{"compound": "K3TaO4", "space_group": "Fmm2", "method": "r2SCAN meta-GGA", "calculated least direct gap with spin-orbit coupling [eV]": 4.78}